| Crystal | Symmetry | Case | Method | Electron effective mass m* [m₀] |
|---|---|---|---|---|
| SnLa2MgO6 | R-3, No. 148 | - | r²SCAN | 0.97 |
| paraelectric Al2BaO4 | - | (0001) biaxial strain, ε = +1.2% | HSE | 0.44 |